DFT results

HSE06 gives La3BiO7 (Cmcm) a volume per atom of 15.8 Å³/atom.
HSE06 gives zinc titanium tungsten oxide (ZnTiWO6) (P1, #1) a volume per atom of 12.4 Å³/atom.
r2SCAN+rVV10 predicts that W2TeSeS2 (Pm) has a rigidity modulus of 32 GPa and a Young's modulus E of 79 GPa.
r²SCAN predicts that the W-Rh-Pt compound W2RhPt3 (C2, #5) has a D_calc of 19.55 g cm⁻³, an energy relative to competing phases of -12 meV atom⁻¹, a cohesion energy of 6.74 eV atom⁻¹ and a Fermi-level density of states of 0.49 per eV per atom.
r²SCAN gives potassium indium tin phosphide (KInSnP2) (R3m, #160) a D_calc of 3.89 g cm⁻³, an energy relative to competing phases of 38 meV atom⁻¹ and a cohesion energy of 3.04 eV atom⁻¹.
r²SCAN gives vanadium silicide (VSi2) (Fddd, #70) a total magnetic moment per atom of 0.00 μB per atom.
r²SCAN gives magnesium gallium nitride (MgGa2N2) (R-3m, #166) (temperature: 300) a largest principal value of the r2SCAN BTE lattice thermal conductivity tensor at room temperature of 23.06 W/m-K, an average lattice thermal conductivity κ_L at room temperature without isotope scattering (Boltzmann transport equation, r2SCAN) of 23.94 W/m-K, a four-phonon scattering fraction for heat-carrying modes at room temperature from the Boltzmann transport equation with r2SCAN of 3.7 %, a Λ at κ_cum/κ_L = 0.5 (r2SCAN phonon BTE, 300 K) of 50.7 nm, a lattice thermal conductivity along the a axis at room temperature from the Boltzmann transport equation with r2SCAN of 23.00 W/m-K and a κ_ph(300 K) parallel to b from the Peierls–Boltzmann equation at the r²SCAN level of 23.00 W/m-K.
r²SCAN gives beta-KSiH3 a D_calc of 1.46 g cm⁻³, an energy relative to competing phases of 40 meV atom⁻¹ and a cohesion energy of 2.69 eV atom⁻¹.
HSE06, of the electrons alone, at long wavelengths gives pyrochlore Lu2Ti2O7 (Fd-3m) a refractive index anisotropy (Δn) of 0.000 and a n of 2.214.
r²SCAN gives barium niobium oxide (Ba5Nb3O11) (P4/mmm, #123) a bulk modulus K of 135 GPa.
r2SCAN+U, with HSE06's ε∞ predicts that cubic NiO has a static dielectric constant of 11.8. Measurements on it find a static permittivity of 11.9 (cubic).
r²SCAN gives Zr2CH2 (P-3m1, #164) (spin-orbit: if heavy) a ρ_ph(300 K) along the best-conducting direction (r2SCAN, SOC-corrected where applicable) of 7.92 uOhm cm, a r2SCAN electrical resistivity anisotropy ratio (max/min, including any SOC correction) of 1.04, a Ziman resistivity ρ_e-ph at T = 77 K (r²SCAN plus SOC correction, if any) of 0.60 uOhm cm, a phonon-limited temperature coefficient of resistivity α (300 K) of 0.478 % per K, a Drude relaxation time at room temperature (r2SCAN, with any spin-orbit correction) of 32.4 fs and a plasma energy ħω_p calculated with r2SCAN, including any SOC shift of 4.34 eV.
r2SCAN+rVV10 predicts that LiLa3Y3Al3Se14 (P1) has a formation energy of -1.76 eV atom⁻¹.
HSE06+D3 predicts that Ga2TeSe2 (Imm2, #44) has a total magnetic moment per atom of 0.00 μB per atom.
r²SCAN predicts that the (110) surface of Sr2Rh (I4/mcm) has a specific surface energy of 0.45 J/m2.
r2SCAN+rVV10 predicts that the (10-11) surface of TlI3 (P-3c1) (remark: perhaps lowered by a distortion) has a specific surface energy of 0.26 J/m2.